DFT results

Sb at the (10-12)[1-210] symmetric tilt grain boundary of hcp Ru, solute coverage of one atom per 0.69 nm²
functional: DFT-PBEsol
remark: the same calculation in r2SCAN missed its lab check
segregation energy from a substitutional site in bulk Ru (negative if bound) (most stable site): -0.42 eV